[r2SCAN+D3(BJ)] trigonal Hf5S2Se4Te4 (space group P3m1): volumetric mass density = 7.424 g cm⁻³, avg. NN distance rNN = 2.700 Å, a-axis length = 3.793 Å, lattice parameter c = 32.00 Å, mean distance d_avg of the 6 nearest atoms from the Hf site = 2.723 Å
[HSE06] orthorhombic Ta2Co2AlAs (space group Pmm2): volumetric mass density = 10.71 g cm⁻³, avg. NN distance rNN = 2.437 Å
[r2SCAN] trigonal ZrMoGaC (space group P3m1): volumetric mass density = 7.506 g cm⁻³, avg. NN distance rNN = 2.339 Å, a-axis length = 3.189 Å, lattice parameter c = 27.02 Å, mean distance d_avg of the 3 nearest atoms from the Mo site = 2.142 Å
[r2SCAN] orthorhombic SrCaBeP2 (space group Cmc21): volumetric mass density = 3.002 g cm⁻³, avg. NN distance rNN = 2.574 Å, a-axis length = 4.027 Å, b-axis lattice constant = 15.70 Å, lattice parameter c = 6.951 Å, mean distance d_avg of the 4 nearest atoms from the Be site = 2.404 Å
[r2SCAN] tetragonal NiVGe (space group I4/mmm): volumetric mass density = 7.650 g cm⁻³, avg. NN distance rNN = 2.432 Å, a-axis length = 3.534 Å, lattice parameter c = 12.67 Å, mean distance d_avg of the 5 nearest atoms from the Ni site = 2.479 Å
[HSE06+D3] hexagonal scandium iodide (space group P63/m), initial structure: P63: volumetric mass density = 3.920 g cm⁻³, avg. NN distance rNN = 2.904 Å, a-axis length = 10.48 Å, lattice parameter c = 3.794 Å, minimum nearest-neighbour distance for Sc = 2.904 Å; vs lab value: ScI3 (R-3): density = 4.65 g/cm³
[PBEsol] tetragonal Cr2Ni3 (space group I4/mmm): volumetric mass density = 8.799 g cm⁻³, avg. NN distance rNN = 2.419 Å, a-axis length = 2.419 Å, lattice parameter c = 18.06 Å, mean distance d_avg of the 12 nearest atoms from the Ni site = 2.465 Å
[PBEsol] NpCo2 (space group Fd-3m), +2.25% biaxial strain in the (001) plane: volumetric mass density = 14.83 g cm⁻³, avg. NN distance rNN = 2.518 Å, d_min(Np–first shell) = 2.764 Å, maximum first-shell bond length around neptunium = 2.957 Å, lattice strain Δd/d0 of the (001) planes = -1.865 %
[PBEsol] Ba2SrRuSe6 (space group R-3): volumetric mass density = 5.587 g cm⁻³, avg. NN distance rNN = 2.678 Å, a-axis length = 7.832 Å, lattice parameter c = 15.73 Å, average distance from the Se site to the atoms in its nearest-neighbour shell = 2.481 Å
[r2SCAN] In4AlN2Sb3 (space group Imm2): volumetric mass density = 5.944 g cm⁻³, avg. NN distance rNN = 2.440 Å, a-axis length = 3.612 Å, b-axis lattice constant = 4.357 Å, lattice parameter c = 31.23 Å, mean distance d_avg of the 4 nearest atoms from the N site = 2.216 Å
[r2SCAN] tetragonal TiTa2Mo (space group P42/mmc): volumetric mass density = 12.29 g cm⁻³, avg. NN distance rNN = 2.787 Å, a-axis length = 6.500 Å, lattice parameter c = 6.470 Å
[r2SCAN] trigonal Nb2Ti4Mo3 (space group P-3m1): volumetric mass density = 7.435 g cm⁻³, avg. NN distance rNN = 2.567 Å, a-axis length = 4.660 Å, lattice parameter c = 7.898 Å, mean distance d_avg of the 8 nearest atoms from the Ti site = 2.797 Å